Simulation summary

Sb2Se2Te in No. 166, +1% axial strain in the [11-20] direction by rSCAN => computed band gap 0.56 eV
Pt3SeS3Te2 in No. 156, P3m1 chemical order, 17% hetero-pairs by OFR2 => density of states within about 0.4 eV of the Fermi level 0.278 states/eV per atom
Ga4Bi3Sb in No. 107, using the In4Bi3Sb cell parameters by HSE (remark: doubtful) => density of states within about 0.2 eV of the Fermi level 0.332 states/eV per atom
NaLi2Y3S6 in C2/m by r2SCAN-L => volume 20.8 Å³/atom
Pd4NiAuSn2 in Pmmm, on the lattice of Pd4NiCuSn2 by HSE => computed band gap 0.00 eV
ordered Cs0.5K2.5P in No. 156 by PET-OMAD-S (machine-learned potential) => energy of formation -0.21 eV/atom
In2BAl2P5 in No. 119 by r2SCAN+SOC => energy of formation -0.33 eV/atom
C6H16B2Cl4N2 in No. 2, (001) plane strained biaxially by +4.5%, remaining dimensions unchanged by HSE06+D3 => computed smallest direct gap 7.341 eV
FePd2Zn in No. 139, two-up, two-down spin sequence by GGA-PBEsol => density of states within about 0.4 eV of the Fermi level 0.786 states/eV per atom, largest spin moment on one atom 3.101 μB
In2B3N5 in I-4m2 by LAK (remark: doubtful) => hole mass (harmonic mean over directions) 0.560 m_e
Zr4Cu4Si3Ge in Pm, on the lattice of Zr4Ir4Si3Ge by r²SCAN => mean distance to the nearest neighbour 2.544 Å, mean distance from the Cu site to its 4 nearest neighbours 2.475 Å
ZrTaCSn in No. 156, P3m1 chemical order, 33% hetero-pairs by r²SCAN => energy of formation -0.65 eV/atom